DFT results

- ordered Mg₀.₅Hg₀.₂₅Zn₀.₂₅S [Cm, no. 8]: HSE06 E_f -1.06 eV atom⁻¹
- CdMgSTe [I-4m2], at 6 GPa: r2SCAN lattice parameter a 5.578 angstrom, lattice parameter c 11.09 angstrom, density ρ 5.705 g/cm³, nearest-neighbor distance averaged over all atoms 2.610 angstrom, shortest Cd–neighbor distance in the first coordination shell 2.584 angstrom, longest Cd bond length in the first coordination shell 2.960 angstrom
- Cd₇S₂Se₂Te₃ [R3̄m, no. 166]: mBEEF density of electronic states g(E) within roughly 0.4 eV on either side of the Fermi level 0.208 states/eV per atom
- ZrSiC2 [P3m1], -0.75% biaxial strain in the (0001) plane: r2SCAN out-of-plane strain normal to (0001) 0.538 %
- Fe5SbAs3 [Imm2], +2.25% shear strain between [001] and [100]: HSE06 magnetic moment 1.37 μ_B/atom
- Ru₃Ge [Fm3̄m, no. 225]: r2SCAN volume 14.1 Å³ per atom
- Cd₉Li [Pmmm, no. 47]: optB88-vdW density of electronic states g(E) within roughly 0.2 eV on either side of the Fermi level 0.324 states/eV per atom
- ordered Mg₀.₂Hg₀.₈S₀.₄Se₀.₆ [R3m, no. 160]: PBEsol E_f -0.41 eV atom⁻¹
- V2GaS4 [I41/amd]: PBEsol E_f -0.87 eV atom⁻¹
- Ca₃Au₂AgTl₃ [P6̄2m, no. 189]: PET-OMAD-S (machine-learned potential) (remark: without LO-TO splitting) highest phonon wavenumber at q = 0 (without LO–TO splitting) 178 cm-1
- Ba₄Sn₃O₁₀ [I4/mmm, no. 139]: vdW-DF-cx (remark: doubtful: it includes the strain energy of another functional's geometry) E_f -2.51 eV atom⁻¹
- PtAg₂Au₂ [Cm, no. 8], with the lattice vectors of PtCd₂Ag₂: r2SCAN density of electronic states g(E) within roughly 0.2 eV on either side of the Fermi level 0.295 states/eV per atom